crystal, symmetry, system, functional, remark, mean electron effective mass [m_e]
SrCaAg2AsP, "P3m1, no. 156", "superlattice, 1/1 stacking", TASK, doubtful, 0.38
Ba2CPNI2, "Cm, no. 8", -, TASK, doubtful, 2.08
Y2TaNbO8, "I-4, no. 82", "superlattice, 1/1 stacking", mBJ, -, 3.27
Sc2AlGaN4, "Pm, no. 6", "superlattice, 3/3 stacking", PBEsol, -, 0.34
LiHg2InSe2S2, "P-4, no. 81", "superlattice, 2/2 stacking", TASK, -, 0.21
Ga4TeSeS2, P3m1, 3 + 3 superlattice, optPBE-vdW, doubtful: the gap is so narrow that the bands may be inverted, 0.19
Pb2Cd2S3Se, "R3m, no. 160", -, PBEsol, -, 0.22
KBiSTe, "P21/m, no. 11", -, r2SCAN, -, 0.21
Rb2SrCaAs2, "P-4m2, no. 115", -, PBEsol, -, 0.21
BaSrS6, "Pc, no. 7", "superlattice, 2/2 stacking", r2SCAN, -, 0.92
Zn2SeS, "P-4m2, no. 115", "superlattice, 3/3 stacking", LDA, -, 0.11
beta-cristobalite-type germanium(IV) oxide, "I-42d, no. 122", -, PBEsol, -, 0.49